Formula  Symmetry  System  Method  Remark  Result
tetragonal titanium monoaluminide  P4/mmm  suspended (110)-oriented film, 2.95 nm in thickness,, orientation relative to the four-atom cell axes, 21 atomic planes with aluminum as the outermost plane on each side  PBEsol on rescaled r2SCAN geometries  not checked against measurements  energy per atom relative to the bulk crystal at 0 K (excess atoms referenced to Al metal) 0.095 eV/atom; nominal-area surface energy γ (0 K, excess atoms at the chemical potential of bulk Al metal) 1.41 J m⁻²
hexagonal titanium  P6_3/mmc  suspended (10-10)-oriented film, 0.51 nm in thickness,, 4-atomic-layer slab, Ti-terminated on both sides with an unrelaxed first interlayer spacing of 0.85 Å  r2SCAN  not checked against measurements; magnetic here, unlike the bulk, perhaps spuriously  energy per atom relative to the bulk crystal at 0 K 0.908 eV/atom; effective surface energy γ_eff at 0 K (excess energy per nominal area) 2.14 J m⁻²
tetragonal titanium trialuminide  I4/mmm  suspended (101)-oriented film, 1.83 nm in thickness,, D0_22, 21-layer slab, both surfaces Al-terminated, cleavage plane 0.87 Å above the next Al plane  RPBE on rescaled r2SCAN geometries  not checked against measurements  energy per atom relative to the bulk crystal at 0 K (excess atoms referenced to Al metal) 0.155 eV/atom; nominal-area surface energy γ (0 K, excess atoms at the chemical potential of bulk Al metal) 1.42 J m⁻²
cubic triniobium aluminide  Pm-3n  freestanding NW (wire axis ∥ [100], D = 0.59 nm), wire stoichiometry Al2Nb6, 8 atoms in the 1D unit cell  r2SCAN  not checked against measurements; magnetic here, unlike the bulk, perhaps spuriously  energy per atom relative to the bulk crystal at 0 K 1.771 eV/atom; effective surface energy γ_eff at 0 K (excess energy per nominal area) 2.36 J m⁻²
TaN  Fm-3m  free-standing 1.87 nm thick (110) film, 12 atomic layers  PBEsol on rescaled r2SCAN geometries  not checked against measurements  energy per atom relative to the bulk crystal at 0 K 0.144 eV/atom; effective surface energy γ_eff at 0 K (excess energy per nominal area) 2.04 J m⁻²
hexagonal Al3 Ir1  P6_3/mmc  freestanding NW (wire axis ∥ [0001], D = 0.98 nm), wire stoichiometry Al28Ir10, 38 atoms in the 1D unit cell  RPBE on rescaled r2SCAN geometries  not checked against measurements; partly reconstructed from the ideal cut; run without spin, though it may be magnetic  energy per atom relative to the bulk crystal at 0 K (excess atoms referenced to Ir metal) 0.511 eV/atom; nominal-area surface energy γ (0 K, excess atoms at the chemical potential of bulk Ir metal) 1.28 J m⁻²
tetragonal Al3 Hf1  I4/mmm  suspended (112)-oriented film, 2.35 nm in thickness,, D0₂₂ structure, 10 atomic layers  PBEsol on rescaled r2SCAN geometries  not checked against measurements  energy per atom relative to the bulk crystal at 0 K 0.153 eV/atom; effective surface energy γ_eff at 0 K (excess energy per nominal area) 1.70 J m⁻²
PtAl2  Fm-3m  free-standing 1.05 nm diameter [110] nanowire, 21 atoms per repeat, as Al14Pt7  r2SCAN  not checked against measurements; partly reconstructed from the ideal cut  energy per atom relative to the bulk crystal at 0 K 0.608 eV/atom; effective surface energy γ_eff at 0 K (excess energy per nominal area) 1.49 J m⁻²
PdSi  Pnma  free-standing 1.68 nm thick (100) film, 24 atomic layers, both faces Si-terminated and cut 0.97 Å above the next Pd layer  r2SCAN  not checked against measurements  energy per atom relative to the bulk crystal at 0 K 0.181 eV/atom; effective surface energy γ_eff at 0 K (excess energy per nominal area) 1.64 J m⁻²
hexagonal tantalum disilicide  P6_222  suspended (10-10)-oriented film, 1.2 nm in thickness,, 17-atomic-layer slab with two Si-terminated surfaces, each cleaved 0.66 Å above the underlying Si layer  RPBE on rescaled r2SCAN geometries  not checked against measurements  formation energy per atom relative to the bulk compound at 0 K (chemical potential of excess atoms taken from silicon in the diamond structure) 0.276 eV/atom; excess energy per unit nominal surface area at 0 K with diamond-structure silicon as the reference for surplus atoms 1.80 J m⁻²
tetragonal ditungsten nitride  I4_1/amd  suspended (100)-oriented film, 0.64 nm in thickness,, 3-layer slab  RPBE on rescaled r2SCAN geometries  not checked against measurements  energy per atom relative to the bulk crystal at 0 K 0.430 eV/atom; effective surface energy γ_eff at 0 K (excess energy per nominal area) 1.80 J m⁻²
hexagonal vanadium disilicide  P6_222  suspended (0001)-oriented film, 1.05 nm in thickness,, 5-layer slab  PBEsol on rescaled r2SCAN geometries  not checked against measurements  energy per atom relative to the bulk crystal at 0 K 0.354 eV/atom; effective surface energy γ_eff at 0 K (excess energy per nominal area) 2.40 J m⁻²
trigonal Al3 Pt2  P-3m1  freestanding NW (wire axis ∥ [10-10], D = 0.44 nm), wire stoichiometry Al4Pt3, 7 atoms in the 1D unit cell  RPBE on rescaled r2SCAN geometries  not checked against measurements; partly reconstructed from the ideal cut  energy per atom relative to the bulk crystal at 0 K (excess atoms referenced to Pt metal) 1.174 eV/atom; nominal-area surface energy γ (0 K, excess atoms at the chemical potential of bulk Pt metal) 1.27 J m⁻²
cubic Al2 Sc1  Fd-3m  suspended (110)-oriented film, 1.69 nm in thickness,, 13 atomic layers, symmetric Al termination  r2SCAN  not checked against measurements  energy per atom relative to the bulk crystal at 0 K (excess atoms referenced to Al metal) 0.191 eV/atom; nominal-area surface energy γ (0 K, excess atoms at the chemical potential of bulk Al metal) 1.44 J m⁻²
cubic nickel  Fm-3m  suspended (110)-oriented film, 1.1 nm in thickness,, 9-layer slab  RPBE on rescaled PBEsol geometries  not checked against measurements  energy per atom relative to the bulk crystal at 0 K 0.249 eV/atom; effective surface energy γ_eff at 0 K (excess energy per nominal area) 2.01 J m⁻²
tetragonal niobium monophosphide  I4_1md  freestanding NW (wire axis ∥ [110], D = 1.58 nm), wire stoichiometry Nb29P29, 58 atoms in the 1D unit cell  PBEsol on rescaled r2SCAN geometries  not checked against measurements; partly reconstructed from the ideal cut  energy per atom relative to the bulk crystal at 0 K 0.611 eV/atom; effective surface energy γ_eff at 0 K (excess energy per nominal area) 2.45 J m⁻²